Simulation summary

| Compound | System | Method | Remark | Result |
|---|---|---|---|---|
| InGaZnO4 in the amorphous phase | O atom (neighbours Ga at 1.80 Å (which has 4 O), Zn at 1.87 Å (4 O), In at 2.20 Å (6 O); 3.53 Å from the defect) at an O vacancy (charge 0; the missing O was bonded to 1 Ga and 2 Zn; nearest metals Zn at 1.8 Å, Zn at 2.4 Å, Ga at 3.5 Å, Zn at 3.6 Å and Zn at 3.6 Å), 1 eV broadening, energy scale calibrated to ZnO's measured peak | LAK with a full core hole on r2SCAN geometries | not checked against measurements; a learned potential made the glass; it may ionize in a larger cell; includes a lasting rearrangement of the glass | peak cross-section of the O K-edge absorption (1st of 2 peaks) 0.92 Mb; peak cross-section of the O K-edge absorption (2nd of 2 peaks) 0.84 Mb |
| a-InGaZnO (In:Ga:Zn = 1:3:2) | O atom (neighbours Ga at 1.82 Å (which has 4 O), Zn at 1.94 Å (4 O), Zn at 1.98 Å (4 O); 2.89 Å from the defect) at an O vacancy (charge +2; the missing O was bonded to 3 Ga; nearest metals Ga at 2.3 Å, Ga at 2.6 Å, Ga at 2.8 Å, Ga at 2.8 Å and Zn at 2.9 Å), 1 eV broadening, energy scale calibrated to ZnO's measured peak | LAK with a full core hole on r2SCAN geometries | not checked against measurements; a learned potential made the glass | peak cross-section of the O K-edge absorption (1st of 2 peaks) 1.22 Mb; peak cross-section of the O K-edge absorption (2nd of 2 peaks) 0.48 Mb |
| amorphous In-Ga-Zn oxide (In:Ga:Zn = 10:1:1) | O atom (neighbours In at 2.10 Å (which has 5 O), In at 2.15 Å (6 O), In at 2.19 Å (5 O), In at 2.32 Å (6 O)), defect-free, quenched sample 2, 1 eV broadening, energy scale calibrated to ZnO's measured peak | LAK with a full core hole on r2SCAN geometries | not checked against measurements; a learned potential made the glass | peak cross-section of the O K-edge absorption (1st of 3 peaks) 1.26 Mb; peak cross-section of the O K-edge absorption (2nd of 3 peaks) 0.59 Mb; peak cross-section of the O K-edge absorption (3rd of 3 peaks) 0.53 Mb |
| In2O3 in the amorphous phase | O atom (neighbours In at 2.06 Å (which has 4 O), In at 2.21 Å (4 O), In at 2.24 Å (5 O); 2.84 Å from the defect) at an O vacancy (charge 0; the missing O was bonded to 3 In; nearest metals In at 1.7 Å, In at 2.0 Å, In at 2.6 Å, In at 3.8 Å and In at 3.8 Å), 1 eV broadening, energy scale calibrated to ZnO's measured peak | LAK with a full core hole on r2SCAN geometries | not checked against measurements; a learned potential made the glass; it may ionize in a larger cell | peak cross-section of the O K-edge absorption (1st of 6 peaks) 0.62 Mb; peak cross-section of the O K-edge absorption (2nd of 6 peaks) 0.78 Mb; peak cross-section of the O K-edge absorption (3rd of 6 peaks) 0.69 Mb; peak cross-section of the O K-edge absorption (4th of 6 peaks) 0.48 Mb; peak cross-section of the O K-edge absorption (5th of 6 peaks) 0.43 Mb; peak cross-section of the O K-edge absorption (6th of 6 peaks) 0.37 Mb |